Simulation summary

bare α-Al2O3(0001), surface Al atom (bonded to 3 O, and to C of the adsorbate; 0.6 Å above the adsorbate-free surface's top heavy atom; one of 2 alike) beside reacted AlEt3 (split into C2H5Al (on O) and 2 × C2H5 (on Al)), coverage 0.73 per nm²; r2SCAN+rVV10 (remark: other products may be lower); shortest Al–O bond length: 1.73 Å; d$_{max}$(Al–O): 1.88 Å; surface–adsorbate Al–C bond length: 1.96 Å